Computed values

- Sr3Ga2SnPb (space group Imm2): HSE ΔH$_f$ -0.61 eV per atom
- monoclinic Ca$_4$Pd$_4$ZnHg (space group #12): optB86b-vdW (remark: doubtful: it includes the strain energy of another functional's geometry) ΔH$_f$ -0.69 eV per atom
- hexagonal ZrAuIn (space group #194): LDA (remark: doubtful: it includes the strain energy of another functional's geometry) ΔH$_f$ -0.49 eV per atom
- cubic MgPd$_2$ (space group #227): optB86b-vdW ΔH$_f$ -0.39 eV per atom
- rhombohedral Ga$_3$C (space group #166): BEEF-vdW ΔH$_f$ 0.47 eV per atom
- tetragonal NiGa$_2$S$_4$ (space group #82): LDA (remark: doubtful: it includes the strain energy of another functional's geometry) ΔH$_f$ -0.56 eV per atom
- tetragonal MoNiCu$_2$ (space group #99): MS-B86bl (remark: doubtful: it includes the strain energy of another functional's geometry) ΔH$_f$ 0.07 eV per atom
- hexagonal LiCdP (space group #186): r²SCAN ΔH$_f$ -0.51 eV per atom
- tetragonal BaMg$_2$AgGe (space group #107): BEEF-vdW (remark: doubtful: it includes the strain energy of another functional's geometry) ΔH$_f$ -0.37 eV per atom
- PdAuIn2 (space group P4/mmm): PBEsol+SOC (remark: doubtful: it includes the strain energy of another functional's geometry) ΔH$_f$ -0.30 eV per atom
- PtPbSbO6 (space group P312): MACE-MPA-0 (machine-learned potential) ΔH$_f$ -1.21 eV per atom
- tetragonal LaTi$_2$Zn$_4$ (space group #139): SOGGA ΔH$_f$ -0.28 eV per atom
- Cd4S2SeTe (space group C2/m): r2SCAN+SOC (remark: doubtful: it includes the strain energy of another functional's geometry) ΔH$_f$ -0.60 eV per atom
- CaLa2Ga (space group P4mm): SCAN (remark: doubtful: it includes the strain energy of another functional's geometry) ΔH$_f$ -0.27 eV per atom
- Ti3ZnB4 (space group Pmmm, No. 47): r2SCAN+rVV10 (remark: doubtful: it includes the strain energy of another functional's geometry) ΔH$_f$ -0.91 eV per atom
- orthorhombic TiCu$_2$ (space group #63): HSE (remark: doubtful: it includes the strain energy of another functional's geometry) ΔH$_f$ -0.05 eV per atom
- rhombohedral ScRhZn$_3$Cd (space group #160): PET-OMAD-S (machine-learned potential) ΔH$_f$ -0.35 eV per atom
- monoclinic Rb$_2$LiAgThO$_4$ (space group #8): HSE ΔH$_f$ -2.00 eV per atom
- orthorhombic Cd$_3$ZnS$_4$ (space group #25): GGA-PBEsol ΔH$_f$ -0.68 eV per atom
- rhombohedral ZnSnTe$_2$ (space group #166): r²SCAN ΔH$_f$ -0.23 eV per atom
- tetragonal Ti$_4$AlGe (space group #97): GGA-PBEsol ΔH$_f$ -0.42 eV per atom
- hexagonal KLuO$_2$ (space group #194): r²SCAN ΔH$_f$ -3.05 eV per atom
- monoclinic Ba$_3$SrAsSe$_2$I (space group #6): MS2 (remark: doubtful: it includes the strain energy of another functional's geometry) ΔH$_f$ -1.84 eV per atom
- cubic ScPdCuSn (space group #216): LDA ΔH$_f$ -0.67 eV per atom